Calculated properties

LAK on r2SCAN geometries predicts that an O atom (bonded to 2 In and 2 Zn; 3.31 Å from the defect) at interstitial H (charge +1; as a hydroxyl; nearest metals Zn at 2.3 Å, Zn at 2.4 Å, Zn at 2.8 Å, In at 2.9 Å and Zn at 2.9 Å) in amorphous oxide with a metal composition of In:Ga:Zn = 4:2:3 (remark: such values missed their lab check; a learned potential made the glass) has a ¹⁷O quadrupolar coupling constant C_Q of 2.17 MHz.

LAK on r2SCAN geometries predicts that an O atom (bonded to 1 Ga and 3 Zn; 2.72 Å from the defect) at an O vacancy holding one H (charge +1; as H on metal; the missing O was bonded to 2 In and 2 Zn; nearest metals Zn at 1.8 Å, Zn at 1.8 Å, In at 2.6 Å, In at 2.7 Å and Ga at 2.8 Å) in amorphous InGaZnO4 (cooled at 270 K/ps) (remark: such values missed their lab check; a learned potential made the glass; the sign means little, as η is near 1) has a ¹⁷O quadrupolar coupling constant C_Q of -2.70 MHz.